Q: What does r²SCAN+rVV10 give for Sr8PtGa2 (C2/m)?
A: The resistivity times mean free path along worst axis is 66.2 ×10⁻¹⁶ Ω m² and the spin polarisation of current is -16 %.

Q: What does r2SCAN give for Cu10Sb3 (No. 176)?
A: The resistivity times mean free path along worst axis is 33.3 ×10⁻¹⁶ Ω m².